Simulation summary

Q: What does r2SCAN on HSE06 geometries give for the (Cuᵢ + C_O) complex in monoclinic hafnium(IV) oxide (P2₁/c) (charge 0, spin 1/2, on the O site with 4 Hf at a mean 2.20 Å, about C1 symmetry, nucleus: Hf with 6 O at 2.04 to 2.25 Å and 1 C at 2.33 Å, 2.33 Å from the atom with the most spin)?
A: The atomic spin population (Voronoi partitioning) is 0.075 electrons.

Q: What does PBEsol on HSE06 geometries give for Zn on Si's site next to interstitial Ni in diamond cubic Si (Fd-3m) (charge -1, spin 1/2, about Cs symmetry, nucleus: Si with 1 Ni at 2.32 Å, 3 Si at 2.33 to 2.36 Å and 1 Zn at 2.52 Å, 2.32 Å from the atom with the most spin, mean of 2 alike)?
A: The atomic spin population (Voronoi partitioning) is 0.106 electrons.

Task: estimate the DD-PBE0 on HSE06 geometries result for the (Oᵢ + Hf_Si) complex in β-trisilicon tetranitride (charge -1, spin 1/2, about C1 symmetry, nucleus: Si with 4 N at 1.70 to 1.74 Å, 2.98 Å from the atom with the most spin) (remark: this charge is never the stable one).
Answer: atomic spin population (Voronoi partitioning) 0.008 electrons

Task: estimate the HSE06 result for the point defect Al_Y in cubic yttrium sesquioxide (charge -1, spin 1/2, on the Y site with 6 O at a mean 2.28 Å, about C1 symmetry, nucleus: Y with 6 O at 2.22 to 2.47 Å, with the most spin).
Answer: atomic spin population (Voronoi partitioning) 0.205 electrons, spin-up minus spin-down s occupation in the atom's PAW sphere 0.014 electrons, PAW-sphere p spin population of the atom 0.027 electrons, d-orbital spin population in the atom's PAW sphere 0.097 electrons and N_f↑ − N_f↓ in the atom's PAW sphere 0.003 electrons